DFT results

Calculations on Ir2MgSc3 (space group P4/mmm) with hybrid DFT (HSE06) yield a bulk modulus of 90 GPa.

With DFT (r2SCAN), we obtain for Al4As2GaSb3 (space group I-4m2) a bulk modulus of 62 GPa.